Computed values

Q: What does DFT-r2SCAN give for PbPdF4(001) (space group I4/mcm, no. 140) (remark: may be polar)?
A: The surface energy γ is 1.28 J/m2.

Task: estimate the r2SCAN+rVV10 result for La5N4Cl(31-2) (space group C2/m, no. 12).
Answer: surface energy γ 0.83 J/m2

Q: What does r2SCAN+rVV10 give for ordered AgCd0.5Zn1.5GaS4(011) (space group P1, no. 1)?
A: The surface energy γ is 0.50 J/m2.

Task: estimate the r2SCAN+rVV10 result for the (021) surface of Fe5Sn (space group Cmmm).
Answer: surface energy γ 1.89 J/m2

Q: What does DFT-r2SCAN give for Ag6MoCl12(2-1-13) (space group R-3, no. 148)?
A: The surface energy γ is 0.20 J/m2.

Q: What does DFT-r2SCAN give for the (211) surface of Tc8Rh (space group I4/mmm)?
A: The surface energy γ is 2.70 J/m2.

Q: What does DFT-r2SCAN give for the (110) surface of Y3AlO6 (space group Cmc21)?
A: The surface energy γ is 1.14 J/m2.

Q: What does DFT-r2SCAN give for the (10-1) surface of La6N5 (space group C2/m)?
A: The surface energy γ is 0.66 J/m2.

Q: What does DFT-r2SCAN give for Rb2Sc2In2O7(10-10) (space group P-31m, no. 162)?
A: The surface energy γ is 0.96 J/m2.

Q: What does r2SCAN+rVV10 give for tin ditelluride(01-11) (space group P-3m1, no. 164)?
A: The surface energy γ is 0.34 J/m2.

Q: What does DFT-r2SCAN give for the (10-10) surface of TaGe2 (space group P6222)?
A: The surface energy γ is 1.63 J/m2.

Task: estimate the r2SCAN+rVV10 result for ordered GaSb0.5As0.5(116) (space group I-42d, no. 122).
Answer: surface energy γ 0.87 J/m2

Q: What does DFT-r2SCAN give for Hf2Zn(101) (space group I4/mmm, no. 139)?
A: The surface energy γ is 2.09 J/m2.

Task: estimate the DFT-r2SCAN result for the (01-12) face of lithium hexafluoroferrate(III) (space group R-3, no. 148).
Answer: surface energy γ 0.42 J/m2

Task: estimate the DFT-r2SCAN result for the (310) surface of Fe3Co (space group P4/mmm).
Answer: surface energy γ 2.78 J/m2

Q: What does DFT-r2SCAN give for the (011) surface of Al4SiC4 (space group Pnma)?
A: The surface energy γ is 1.90 J/m2.

Q: What does DFT-r2SCAN give for the (120) surface of Sr2InF7 (space group P21/c) (remark: perhaps lowered by a distortion)?
A: The surface energy γ is 0.60 J/m2.

Task: estimate the DFT-r2SCAN result for rock-salt lanthanum nitride(210) (space group Fm-3m, no. 225).
Answer: surface energy γ 0.87 J/m2

Task: estimate the DFT-r2SCAN result for the (100) surface of Sr4Ga2O7 (space group P21/c).
Answer: surface energy γ 0.72 J/m2

Task: estimate the r2SCAN+rVV10 result for the (20-1) surface of Bi4Te3S3 (space group Cm).
Answer: surface energy γ 0.43 J/m2

Q: What does DFT-r2SCAN give for TmAgTe2(0001) (space group P-3m1, no. 164)?
A: The surface energy γ is 0.37 J/m2.

Task: estimate the DFT-r2SCAN result for ordered BeSn0.5Ge0.5P2(213) (space group I-4, no. 82) (remark: may be polar).
Answer: surface energy γ 1.21 J/m2

Task: estimate the DFT-r2SCAN result for pentaniobium trisilicide(321) (space group I4/mcm, no. 140).
Answer: surface energy γ 2.47 J/m2

Task: estimate the DFT-r2SCAN result for pyrochlore Ca2Ru2O7(311) (remark: may be polar).
Answer: surface energy γ 1.49 J/m2

Q: What does r2SCAN+U give for MgMnO3 ilmenite(0001)?
A: The surface energy γ is 1.11 J/m2.

Q: What does DFT-r2SCAN give for Pd2InAs(010) (space group P2_1/c, no. 14)?
A: The surface energy γ is 0.98 J/m2.

Q: What does DFT-r2SCAN give for Ho5CuS4(31-1) (space group C2/m, no. 12)?
A: The surface energy γ is 1.06 J/m2.

Task: estimate the r2SCAN+rVV10 result for K2Sb4S7(112) (space group C2/c, no. 15).
Answer: surface energy γ 0.35 J/m2

Q: What does DFT-r2SCAN give for the (0001) surface of Pm3Er (space group P63/mmc)?
A: The surface energy γ is 0.91 J/m2.

Q: What does DFT-r2SCAN give for ThTc2Al10(010) (space group Cmcm, no. 63)?
A: The surface energy γ is 1.56 J/m2.

Q: What does r2SCAN+rVV10 give for the (111) surface of TiTa6Mo5 (space group P4/mmm)?
A: The surface energy γ is 3.10 J/m2.

Q: What does DFT-r2SCAN give for the (021) face of AgMoO2(AsO4) (space group P2_12_12_1, no. 19)?
A: The surface energy γ is 0.43 J/m2.